First-principles data

| Crystal | Case | Method | Remark | Result |
|---|---|---|---|---|
| H-passivated 4H-SiC(0001), one H per surface Si, after H→I exchange of 3.1 atoms per nm² | reaction H(surface) + 1/2 I2(g) → I(surface) + 1/2 H2(g), A = 0.98 nm² per surface cell | HSE06//r2SCAN+rVV10 | r2SCAN+rVV10 missed its lab check on metals; on the hexagonally stacked one of this polytype's two terraces | mean reaction energy (from zero up to this coverage) -0.62 eV |
| O adsorbed at 2.4 per nm² on H-terminated Ge(111) (one H on each top Ge) | reaction H2O(g) → O(surface) + H2(g), A = 1.25 nm² per surface cell | rev-vdW-DF2//r2SCAN+rVV10 | r2SCAN+rVV10 missed its lab check on metals | mean reaction energy (from zero up to this coverage) -0.11 eV |
| I adsorbed on clean Rh(100), coverage 10.5 nm⁻² | reaction 1/2 I2(g) → I(surface), A = 1.15 nm² per surface cell | rev-vdW-DF2//r2SCAN+rVV10 | r2SCAN+rVV10 missed its lab check; a rebuilt layer, which a real surface needn't reach; r2SCAN+rVV10's magnetism here may be an artefact | mean reaction energy (from zero up to this coverage) -1.57 eV; mean reaction energy (from 7.0 per nm² up to this coverage) -0.54 eV |
| (10-10) surface of GaN, capped with one NH2 per top-layer Ga and one H per top-layer N, in which 6.1 NH2 per nm² have been replaced by Cl | reaction NH2(surface) + HCl(g) → Cl(surface) + NH3(g), A = 0.99 nm² per surface cell | r2SCAN+rVV10 | not checked against measurements | mean reaction energy (from zero up to this coverage) -0.90 eV; mean reaction energy (from 4.1 per nm² up to this coverage) -0.61 eV |
| SrO-terminated tetragonal SrTiO3(001), hydroxylated and reconstructed, with bridging OH (two Sr each) and lattice OH, and Br in place of 1.7 OH per nm² | reaction OH(surface) + 1/2 Br2(g) → Br(surface) + 1/2 O2(g) + 1/2 H2(g), A = 1.21 nm² per surface cell | r2SCAN+rVV10 | not checked against measurements | mean reaction energy (from zero up to this coverage) 0.75 eV |
| Cl-for-OH exchanged Si(111) (7.8 per nm²) starting from one OH on every top Si | reaction OH(surface) + 1/2 Cl2(g) → Cl(surface) + 1/2 O2(g) + 1/2 H2(g), A = 1.15 nm² per surface cell | HSE06//r2SCAN+rVV10 | r2SCAN+rVV10 missed its lab check on metals | mean reaction energy (from zero up to this coverage) 1.53 eV |